Computed values

When tetragonal lithium iron arsenide in P4/nmm, #129 is calculated with DFT (r2SCAN), the shear modulus of elasticity is 36 GPa and the Young's modulus (Y) is 87 GPa.

When monoclinic InOsO4 in P2_1/c, #14 is calculated with DFT (r2SCAN), the shear modulus of elasticity is 85 GPa and the Young's modulus (Y) is 225 GPa.